DFT results

| Formula | Symmetry | Theory | Calculated band gap [eV] |
|---|---|---|---|
| Ga2GeSi2As2Se2 | No. 4 | r2SCANh | 1.86 |
| BaLa2CoS5 | No. 140 | HSE06 | 2.45 |